DFT results

crystal; symmetry; method; relative energy vs. the P4/mmm ordering with 8% heteroatomic pairs [meV/atom]
MnCo3Al2Ga2; P4mm, no. 99; MACE-MPA-0 (machine-learned potential); -6.129